We ran GGA-PBEsol on monoclinic Pd2SnPtTe4 [Pm, #6] (SL with (m, n) = (1, 1)) and found that its mean interatomic distance between platinum and its 6 nearest neighbouring atoms is 2.696 Å and its mean interatomic distance between tin and its 6 nearest neighbouring atoms is 2.836 Å.
When a 2D sheet of Ge2SbScSe5 is calculated with r²SCAN+rVV10 (remark: doubtful), the ionization potential is 4.99 eV.
We ran GGA-PBEsol on monoclinic GeSiO4 [P21, #4] (remark: doubtful) and found that its mean NN distance is 1.678 Å.
We ran GGA-PBEsol on trigonal InGaSb2 [P3m1, #156] and found that its volume per atom is 31.6 A^3/atom.
We ran LDA (VWN) on a 2D sheet of In2Te3 (double layer, interlayer rotation 180°, Te–Te eclipsed across the interface) and found that its DOS within ~0.2 eV of EF is 0.467 states/eV per atom.
When trigonal Hg4TeSSe2 [P3m1, #156] (SL with (m, n) = (1, 1)) is calculated with GGA-PBEsol (remark: doubtful), the polycrystalline shear modulus in the Voigt-Reuss-Hill approximation is 11.87 GPa, the VRH Young's modulus is 32.97 GPa, the C11 is 64.20 GPa, the C12 is 46.75 GPa, the C13 is 35.26 GPa and the C33 is 81.53 GPa.
When monoclinic RuPtNi2Si4 [Pm, #6] is calculated with GGA-PBE, the DOS within ~0.4 eV of EF is 0.317 states/eV per atom.
We ran GGA-PBEsol on tetragonal SrTiO3 [P4mm, #99] (remark: doubtful) and found that its hole effective mass mh* harmonically averaged over directions is 1.195 m_0.